ScInN2 (P4/mmm) by PBEsol (remark: without LO-TO splitting) => highest zone-center phonon frequency 507 cm-1
rhombohedral SnCdO3 by vdW-DF => volume 14.3 Å³/atom